DFT results

DFT-PBEsol run on sulfur diffusion in bulk body-centered cubic molybdenum (remark: the same calculation in r2SCAN missed its lab check) finished: migration barrier of the S interstitial or interstitialcy = 0.27 eV